Task: estimate the r2SCAN result for the magnesium germanium phosphide (110) surface in I-42d (P-terminated, with MgGe beneath, from the bulk band edges).
Answer: ionization energy 5.52 eV

Task: estimate the r²SCAN+rVV10 result for the C12H12BIN8Pb (011) surface in P-1 (terminated by I (out of CNH3I), with H, Pb, C (out of C2H), N, a half layer of H, CH (out of C2H), NH, C, C2N, CNH3 (out of CNH3I) and CH beneath, from the bulk band edges).
Answer: ionization energy 5.39 eV

Q: What does r2SCAN give for the ZnGaON (110) surface in Pmc21 (ZnGaON-terminated, with ZnGaON beneath, from the bulk band edges)?
A: The ionization energy is 6.12 eV.

Q: What does HSE06 give for the (001) surface of MnSb2Te4 in C2/m (ending in Te over Sb, Te and Mn, from the bulk band edges)?
A: The ionization energy is 4.94 eV.

Task: estimate the r²SCAN+rVV10 result for the tellurium dioxide (10-1) surface in P-1 (O-terminated, with Te beneath, from the bulk band edges).
Answer: ionization energy 6.06 eV

Task: estimate the HSE06 result for the Mg2Ni3O8 (100) surface in C2/m (Mg-terminated, with 4 O beneath, from the bulk band edges).
Answer: ionization energy 10.04 eV

Task: estimate the HSE06 result for the ZnSbAsO6 (10-13) surface in P-31c (terminated by a half layer of O, with SbO2, Zn, SbO2, 2 O and O beneath, from the bulk band edges).
Answer: ionization energy 9.00 eV

Task: estimate the r2SCAN result for the RbCr3S5 (001) surface in C2/m (terminated by a half layer of Cr, with S beneath, from the bulk band edges).
Answer: ionization energy 4.47 eV

Q: What does r²SCAN+rVV10 give for the Rb6HgSe4 (10-10) surface in P63mc (terminated by 2 Rb, with Se beneath, from the bulk band edges)?
A: The ionization energy is 3.45 eV.

Q: What does r2SCAN give for the (010) surface of Ca3Si2As4 in P21/c (ending in Ca2As over As, from the bulk band edges)?
A: The ionization energy is 4.42 eV.

Q: What does r2SCAN give for the KY(SeO3)2 (100) surface in Pnma (Se-terminated, with O, 2 O and Y beneath, from the bulk band edges)?
A: The ionization energy is 6.39 eV.

Q: What does HSE06 give for the (010) surface of Zn2MnTe3 in Cc (ending in ZnMnTe2 over Zn2Te2, from the bulk band edges)?
A: The ionization energy is 5.80 eV.

Task: estimate the r²SCAN+rVV10 result for the ZnIn2SnSb4 (001) surface in I-42m (terminated by a half layer of Sb, with 2 In beneath, from the bulk band edges).
Answer: ionization energy 4.60 eV

Task: estimate the r2SCAN result for the ordered Ga0.75Al0.25N (10-1) surface in Cm (Ga2N2-terminated, with GaAlN2 beneath, from the bulk band edges).
Answer: ionization energy 6.02 eV

Q: What does r2SCAN give for the Mg3ReH7 (11-20) surface in P63/mmc (terminated by a half layer of H, with Mg3ReH3 beneath, from the bulk band edges)?
A: The ionization energy is 5.09 eV.

Q: What does r2SCAN give for the (100) surface of Ba2Gd(BO3)2Cl in P21/m (ending in O over Ba, from the bulk band edges)?
A: The ionization energy is 5.84 eV.

Task: estimate the r2SCAN result for the (101) surface of BaCe2FeS5 in I4/mcm (ending in half a plane of S over S, Ce and S, from the bulk band edges).
Answer: ionization energy 4.68 eV

Q: What does r2SCAN give for the Ba2Cd(HPO4)2(H2PO4)2 (011) surface in P21/c (terminated by H (out of BaHO2), with BaO2 (out of BaHO2) and HO beneath, from the bulk band edges)?
A: The ionization energy is 6.47 eV.

Measurements on PbTiO3 (P4mm) find an ionisation energy of 6.9 eV (valence band maximum relative to vacuum).
Q: What does HSE06 give for the PX-phase lead titanium oxide (001) surface (PbTiO3-terminated, with PbTiO3 beneath, from the bulk band edges)?
A: The ionization energy is 6.25 eV.

Task: estimate the HSE06 result for the Co3Cr4(PO4)6 (001) surface in P-1 (O-terminated, with Cr, O and P beneath, from the bulk band edges).
Answer: ionization energy 7.35 eV

Task: estimate the HSE06 result for the MgGaF5 (010) surface in C2221 (terminated by a half layer of F, with Ga beneath, from the bulk band edges).
Answer: ionization energy 13.52 eV

Q: What does HSE06 give for the (10-1) surface of Bi3ScSe6 in P21/m (ending in Bi (out of BiSe) over Se (out of BiSe) and Se, from the bulk band edges)?
A: The ionization energy is 4.74 eV.

Task: estimate the HSE06 result for the (100) surface of TiV2O4 in Fd-3m (ending in Ti over V2O4, from the bulk band edges).
Answer: ionization energy 3.84 eV

Q: What does r2SCAN give for the (10-11) surface of rhombohedral YOF in R-3m (ending in F over Y, from the bulk band edges)?
A: The ionization energy is 7.47 eV.

Q: What does r2SCAN give for the (001) surface of Cu2MgSiTeSe3 in Cm (ending in half a plane of Cu over TeSe, from the bulk band edges)?
A: The ionization energy is 4.73 eV.

Q: What does HSE06 give for the (100) surface of Ca2RuO4 in Pbca (ending in O over O and Ca2Ru, from the bulk band edges)?
A: The ionization energy is 5.01 eV.

Task: estimate the r2SCAN result for the stannite-type Cu2FeGeSe4 (001) surface (terminated by a half layer of Cu, with 2 Se beneath, from the bulk band edges).
Answer: ionization energy 4.93 eV

Task: estimate the r2SCAN result for the (112) surface of Zr3SnO8 in I-42m (ending in O over O and 2 O, from the bulk band edges).
Answer: ionization energy 7.53 eV

Task: estimate the r²SCAN+U result for the Ba4MnSn3O12 (211) surface in Im-3m (terminated by a half layer of O, with Ba2Sn2O2 beneath, from the bulk band edges).
Answer: ionization energy 6.28 eV

Task: estimate the r2SCAN result for the rubidium diuranate (010) surface in P21/c (terminated by 2 O, with RbUO beneath, from the bulk band edges).
Answer: ionization energy 4.42 eV

Q: What does r²SCAN+rVV10 give for the Bi3SbS6 (001) surface in P21/m (S-terminated, with Bi beneath, from the bulk band edges)?
A: The ionization energy is 5.52 eV.

Q: What does r2SCAN give for the (101) surface of TlBaVO4 in Pnma (ending in 2 O over Tl, from the bulk band edges)?
A: The ionization energy is 6.04 eV.